## HgZn3S4 (space group Cm), (010) surface, 3.9 Å film
DFT (PBEsol) results
specific surface energy: 0.32 J m-2

## phenacite-type Ge3N4, (0001) surface, 4.7 Å thick film
DFT (PBE) results
specific surface energy: 2.00 J m-2

## palladium nickel silicide (Pd4Ni2Si3) (space group No. 38), (010) surface, 21.2 Å thick film
MACE-MPA-0 (machine-learned potential) results
specific surface energy: 1.69 J m-2

## titanium niobium nitride (Ti5NbN6) (space group No. 12), (100) surface, 9.0 Å thick film
optB88-vdW results
remark: doubtful: it includes the strain energy of another functional's geometry
specific surface energy: 2.92 J m-2